According to rev-vdW-DF2//r2SCAN+rVV10, H2 adsorbed on O-Ru(C$_{6}$H$_{6}$)(chd·H)*-modified a-HfO$_{2}$ (6.7 OH per square nanometre), the chemisorbed product of O-H* + Ru(C$_{6}$H$_{6}$)(chd) → O-Ru(C$_{6}$H$_{6}$)(chd·H)* (1.19 nm² cell) (remark: not checked against measurements; one patch of a glass that a learned potential made) has an adsorption energy for molecular (undissociated) adsorption, negative if favorable of -0.13 eV.

According to r2SCAN+rVV10, tricarbonyl(trimethylenemethane)ruthenium adsorbed on a full inhibitor layer of (tert-butyl)(dimethylamino)dimethylsilane (bound by SiMe2(tBu)(NMe2) + H* → SiC6H15* + C2H7N; 0.7 per nm²) on methylated a-SiO$_{2}$ representing SiOCH, with surface densities of 2.8 nm⁻² for Si-CH$_{3}$ and 1.4 nm⁻² for OH (1.45 nm² cell) (remark: not checked against measurements; one patch of a glass that a learned potential made; the slab may have a lower form) has an adsorption energy for molecular (undissociated) adsorption, negative if favorable of -0.58 eV.

At the rev-vdW-DF2//r2SCAN+rVV10 level, tetrakis(dimethylamido)hafnium adsorbed on a full inhibitor layer of 3-hexyne (bound by hexyne + H* → C6H11*; 2.7 per nm²) on W native oxide, modeled as a-WO$_{3}$ with 4.1 OH/nm² (1.46 nm² cell) (remark: not checked against measurements; a structure isn't fully relaxed; one patch of a glass that a learned potential made) shows an adsorption energy for molecular (undissociated) adsorption, negative if favorable of -0.56 eV.

At the rev-vdW-DF2//r2SCAN+rVV10 level, HfCl4 adsorbed on a full inhibitor layer of 1-hexene (bound by BuCHCH2 → C6H11* + ½ H2; 4.4 per nm²) on bare Ru(0001) surface (1.57 nm² cell) (remark: not checked against measurements) shows an adsorption energy for molecular (undissociated) adsorption, negative if favorable of -0.42 eV.

At the optB88-vdW//r2SCAN+rVV10 level, tris(tert-butoxy)(hydroxy)silane adsorbed on a full inhibitor layer of butanethiol (bound by BuSH → C4H9S* + ½ H2; 6.1 per nm²) on bare W(110) surface (1.48 nm² cell) (remark: not checked against measurements) shows an adsorption energy for molecular (undissociated) adsorption, negative if favorable of -0.88 eV.

At the r2SCAN+rVV10 level, trimethylgallium adsorbed on a full inhibitor layer of butanethiol (bound by BuSH → C4H9S* + ½ H2; 5.6 per nm²), less one molecule per cell, on bare TiN(100) (1.78 nm² cell) (remark: not checked against measurements; the reference layer relaxed to a lower form) shows an adsorption energy for molecular (undissociated) adsorption, negative if favorable of -0.42 eV.

According to optB88-vdW//r2SCAN+rVV10, RuO4 adsorbed on a full inhibitor layer of isopropanol (bound by iPrOH → C3H7O* + ½ H2; 3.4 per nm²) on bare Cu(111) surface (1.48 nm² cell) (remark: not checked against measurements; the inhibitors move aside, over an unknown barrier) has an adsorption energy for molecular (undissociated) adsorption, negative if favorable of -2.79 eV.

At the rev-vdW-DF2//r2SCAN+rVV10 level, MoO2Cl2 adsorbed on a full inhibitor layer of aniline (bound by aniline + OH* → C6H6N* + H2O; 3.6 per nm²) on native cobalt oxide, modelled as wurtzite CoO(0001) with 5.7 bridging OH/nm² (1.40 nm² cell) (remark: not checked against measurements; includes a rearrangement of the surface; this method nearly closes the oxide's gap) shows an adsorption energy for molecular (undissociated) adsorption, negative if favorable of -1.87 eV.

At the ωB97M-V//r2SCAN+rVV10 level, HfCl4 adsorbed on a full inhibitor layer of (dimethylamino)trimethylsilane (bound by SiMe3(NMe2) + H* → SiC3H9* + C2H7N; 3.3 per nm²) on Si0.5Ge0.5(100), with OH on each dimer's Si and H on its Ge, on alternate sides of the row (1.22 nm² cell) (remark: not checked against measurements; one random arrangement of the alloy) shows an adsorption energy for molecular (undissociated) adsorption, negative if favorable of -0.41 eV.

According to r2SCAN+rVV10, H2 adsorbed on hydroxylated monoclinic ZrO2(-111), with 4.5 bridging OH per nm², carrying the product of Mo(PhEt)2 → Mo(PhEt)* + PhEt (1.33 nm² cell) (remark: not checked against measurements; the precursor's own reaction is doubtful) has an adsorption energy for molecular (undissociated) adsorption, negative if favorable of -0.22 eV.